## CdCs6S4 [P6_3mc]
r2SCAN+rVV10 results
mean Bader charge on cesium atoms: 0.76 e
mean Bader charge on cadmium atoms: 0.81 e
mean Bader charge on sulfur atoms: -1.34 e

## Sr5Sn3F [I4/mcm]
DFT-r2SCAN results
mean Bader charge on strontium atoms: 1.36 e
mean Bader charge on tin atoms: -1.96 e
mean Bader charge on fluorine atoms: -0.92 e

## La2Pt3Al4Si [P-4m2]
DFT-r2SCAN results
mean Bader charge on lanthanum atoms: 1.59 e
mean Bader charge on platinum atoms: -2.94 e
mean Bader charge on aluminum atoms: 1.76 e
mean Bader charge on silicon atoms: -1.37 e

## C26H24Cl6N2O2Pt [P-1]
r2SCAN+rVV10 results
mean Bader charge on nitrogen atoms: -1.37 e
mean Bader charge on hydrogen atoms: 0.22 e
mean Bader charge on platinum atoms: 1.09 e
mean Bader charge on carbon atoms: 0.06 e
mean Bader charge on oxygen atoms: -1.23 e
mean Bader charge on chlorine atoms: -0.46 e

## Al8Mn4Er [I4/mmm]
DFT-r2SCAN results
mean Bader charge on erbium atoms: 1.48 e
mean Bader charge on manganese atoms: -1.25 e
mean Bader charge on aluminum atoms: 0.44 e

## NpOCl2 [Immm]
r2SCAN+rVV10 results
mean Bader charge on neptunium atoms: 2.44 e
mean Bader charge on oxygen atoms: -1.11 e
mean Bader charge on chlorine atoms: -0.67 e

## RhMoV [P4/nmm]
DFT-r2SCAN results
mean Bader charge on vanadium atoms: 1.02 e
mean Bader charge on molybdenum atoms: -0.18 e
mean Bader charge on rhodium atoms: -0.84 e

## YHoNBr3 [C2/m]
r2SCAN+rVV10 results
mean Bader charge on holmium atoms: 1.93 e
mean Bader charge on yttrium atoms: 2.06 e
mean Bader charge on nitrogen atoms: -1.83 e
mean Bader charge on bromine atoms: -0.72 e

## C2H8N6O2 [Pna2_1]
r2SCAN+rVV10 results
mean Bader charge on carbon atoms: 1.99 e
mean Bader charge on hydrogen atoms: 0.46 e
mean Bader charge on oxygen atoms: -1.29 e
mean Bader charge on nitrogen atoms: -0.85 e

## triniobium octachloride (Nb3Cl8) [P-3m1]
r2SCAN+rVV10 results
mean Bader charge on niobium atoms: 1.61 e
mean Bader charge on chlorine atoms: -0.60 e

## Rb2SnTe2 [Cmc21]
r2SCAN+rVV10 results
mean Bader charge on rubidium atoms: 0.78 e
mean Bader charge on tin atoms: 0.44 e
mean Bader charge on tellurium atoms: -1.00 e

## IrPtMg2O8 [Cmmm]
DFT-r2SCAN results
mean Bader charge on magnesium atoms: 1.77 e
mean Bader charge on platinum atoms: 1.92 e
mean Bader charge on iridium atoms: 2.36 e
mean Bader charge on oxygen atoms: -0.98 e

## CuRb2AsO4 [P2_1/m]
DFT-r2SCAN results
mean Bader charge on rubidium atoms: 0.87 e
mean Bader charge on copper atoms: 0.57 e
mean Bader charge on arsenic atoms: 2.73 e
mean Bader charge on oxygen atoms: -1.26 e

## AgYCaTe3 [C2/m]
r2SCAN+rVV10 results
mean Bader charge on silver atoms: 0.07 e
mean Bader charge on calcium atoms: 1.49 e
mean Bader charge on yttrium atoms: 1.85 e
mean Bader charge on tellurium atoms: -1.14 e

## In3ZnLa [I4mm]
DFT-r2SCAN results
mean Bader charge on lanthanum atoms: 1.44 e
mean Bader charge on zinc atoms: -0.35 e
mean Bader charge on indium atoms: -0.36 e

## monopotassium phosphate (KH2PO4) [P2/c]
DFT-r2SCAN results
mean Bader charge on potassium atoms: 0.90 e
mean Bader charge on hydrogen atoms: 0.66 e
mean Bader charge on phosphorus atoms: 3.85 e
mean Bader charge on oxygen atoms: -1.51 e